Calculated properties

| crystal | system | method | remark | Hf 4f BE shift vs. HfF4(g) (solid from E_F, gas from E_vac) [eV] |
|---|---|---|---|---|
| slab of orthorhombic Hf0.5Zr0.5O2 between the (001) faces of two tungsten electrodes | Hf atom (bonded to 4 O at 2.08 to 2.29 Å and 2 W at 3.04 to 3.12 Å; 2.2 Å from the defect's centre; 2.4 Å into the orthorhombic Hf0.5Zr0.5O2 from the electrode's outer plane that the polarization points towards) at an O vacancy (2.0 Å into the orthorhombic Hf0.5Zr0.5O2 from the electrode's outer plane that the polarization points towards) in a stack | PBEsol ΔSCF on r2SCAN geometries | atoms' shifts narrowly missed their lab check; one small model of the interface; a final state screened by an electron from the metal, up to 1 eV under the poorly screened one; the oxide's binding energies are probably too high | -9.21 |
| amorphous HfO2 between Ti3AlC(001) electrodes | Hf atom (bonded to 6 O at 2.03 to 2.29 Å and 1 Al at 3.33 Å; 4.0 Å from the defect's centre; 2.8 Å into the amorphous HfO2 from the electrode's outer plane) at C on O's site (0.4 Å outside the electrode's outer plane) in a stack | PBEsol ΔSCF on r2SCAN geometries | atoms' shifts narrowly missed their lab check; one small model of the interface; includes a wider rearrangement of the stack; atoms move off their sites; the stack's own moments are left out; a final state screened by an electron from the metal, up to 1 eV under the poorly screened one; the oxide's binding energies are probably too high | -8.67 |